alpha-SnCN2H5I3 in Amm2, No. 38; mBJ; hole eff. mass (directional harmonic avg.) 0.142 m_0
Sr2HfTiO6 in Amm2, +3% biaxial strain in the (001) plane, other dimensions held; LDA (remark: doubtful); hole eff. mass (directional harmonic avg.) 1.439 m_0
InAl2Sc3N6 in P-1, No. 2, ordered P-1 structure with 43% unlike-atom pairs; LDA; hole eff. mass (directional harmonic avg.) 0.491 m_0
Rb3As5O9 in P31m, No. 157; LDA; hole eff. mass (directional harmonic avg.) 1.823 m_0
In2Al3N5 in R-3m, +2.4% biaxial strain in the (0001) plane; LDA; hole eff. mass (directional harmonic avg.) 0.790 m_0
PbTiO2Se in Pmm2; PBE; hole eff. mass (directional harmonic avg.) 0.312 m_0
SnSi2O6 in C2, No. 5, under biaxial strain of -0.8% in the (001) plane; PBE (remark: doubtful); hole eff. mass (directional harmonic avg.) 3.198 m_0
ZnCdTe2 in P3m1, No. 156, ε_[11-20] = -3%, uniaxial; LDA; hole eff. mass (directional harmonic avg.) 0.180 m_0; ΔE vs. the undeformed cell 4.718 meV/atom; σ_uniaxial (tensile > 0) -1.717 GPa
ZnCdSiTe4 in Ama2, No. 40; PBE (remark: doubtful); hole eff. mass (directional harmonic avg.) 0.292 m_0
Al2YLaO6 in R32, No. 155, under biaxial strain of -0.5% in the (0001) plane; LDA (remark: doubtful); hole eff. mass (directional harmonic avg.) 0.990 m_0
Sc3Al2N5 in R-3m, +4.5% shear strain between [1-100] and [0001]; PBEsol (remark: doubtful: the gap is so narrow that the bands may be inverted); hole eff. mass (directional harmonic avg.) 0.446 m_0
CSi3O8 in C2/m, No. 12; PBE; hole eff. mass (directional harmonic avg.) 1.489 m_0